* Mg3ZnAl3Ge2 (P-62m), (10-10) surface, 11.7 Å film: PBEsol (remark: doubtful) density of states within about 0.2 eV of the Fermi energy 0.288 states/eV per atom
* RuPt2Ni2Al5 (P4mm), neutral platinum monovacancy (V_Pt) (next to 8 Al, 1 Ni, 4 Pt and 1 Ru), 40-atom cell, from the pure elements: optB86b-vdW (remark: doubtful: it includes the strain energy of another functional's geometry) formation energy E_f 1.8 eV
* CsAuSe2S (C2/c): PBEsol formation energy from the elements -0.5 eV per atom
* half-Heusler NbIrGe, neutral niobium monovacancy (V_Nb), 24-atom cell: PBEsol (remark: doubtful) M_tot per cell 0.333 μB, maximum site-projected spin moment 0.049 μB
* (11-20) Nb2SC MAX phase surface, 4.9 Å film: AM05 density of states within about 0.2 eV of the Fermi energy 0.516 states/eV per atom
* (11-20) Ga3Al2P4Sb surface (R3m), 7.9 Å film: r2SCAN surface energy per unit area 0.7 J/m²
* MgSnZn2O4 (Pmm2), neutral oxygen monovacancy (V_O) (next to 2 Sn and 2 Zn), 32-atom cell: rev-vdW-DF2 theoretical widest band gap in the vicinity of the Fermi level 0.427 eV, theoretical gap between the highest occupied and lowest unoccupied levels 0.000 eV
* Mn2PtPd (Pmmm), (110) surface, 4.4 Å film: PBEsol+SOC (remark: not the ground state) WF 4.6 eV
* Be4Zn3CdS2Te6 (Fmm2): PBEsol average volume per atom 23 Å³/atom
* NbCo4Ni (F-43m), neutral niobium monovacancy (V_Nb), 24-atom cell: r2SCAN density of states within about 0.4 eV of the Fermi energy 1.034 states/eV per atom, spin polarization ratio near the Fermi energy -57.80 %, M_tot per cell 28.14 μB, maximum site-projected spin moment 1.873 μB
* (11-20) Co3Ag surface (P-6m2), 3.9 Å film: HSE06 theoretical energy band gap 0.0 eV
* MgPt6Bi (P4/mmm), substitutional silver on the platinum site (Ag_Pt) (next to 4 Mg and 8 Pt), 1 in 24: r2SCAN cell parameter a 4.012 angstrom, length of lattice vector c 8.150 angstrom, average distance from the dopant site to its 12 nearest neighbors 2.812 angstrom, change in cell volume per atom 0.415 %
* ZrCl2I2 (P2/c): HSE06+D3(BJ) theoretical widest band gap in the vicinity of the Fermi level 3.015 eV, theoretical gap between the highest occupied and lowest unoccupied levels 3.015 eV
* (001) RuRh2 surface (I4/mmm), 22.7 Å film: r2SCAN density of states within about 0.2 eV of the Fermi energy 1.021 states/eV per atom
* TlBr2I (C2/m): rVV10 cell parameter a 10.48 angstrom, b 4.821 angstrom, length of lattice vector c 5.806 angstrom
* TaNb6Mo2 (C2/m), (001) surface, 9.2 Å film: r²SCAN+SOC WF 3.7 eV
* Sn3Si5C6Ge2 (P1): optB86b-vdW density of states within about 0.4 eV of the Fermi energy 0.152 states/eV per atom
* La2Pd2Pb (P4/mbm), Al substituting for Pb, 1 in 6: PBEsol density of states within about 0.4 eV of the Fermi energy 0.615 states/eV per atom
* potassium tribromide (KBr3) (R-3m), (10-10) slab, 10.7 Å film: HISS E_vac − E_CBM 3.8 eV
* (001) Zr3NbBi surface (C2/m), 11.0 Å film: HSEsol density of states within about 0.2 eV of the Fermi energy 1.044 states/eV per atom
* Li2SrCaMg2Si2N6 (C2): LDA (remark: doubtful: it includes the strain energy of another functional's geometry) formation energy from the elements -1.3 eV per atom
* Ba3Hg10In (C2/m), substitutional gold on the mercury site (Au_Hg) (10-fold site), 1 in 20: BEEF-vdW (remark: doubtful: it includes the strain energy of another functional's geometry) substitutional energy -0.4 eV
* (001) WTiO4 surface (P21), 10.1 Å film: WC E_vac − E_CBM 5.7 eV
* CaScSb (P4/nmm), neutral Sc-on-Ca antisite, 24-atom cell, from the pure elements: HSE06 (remark: doubtful: it includes the strain energy of another functional's geometry) formation energy E_f 0.4 eV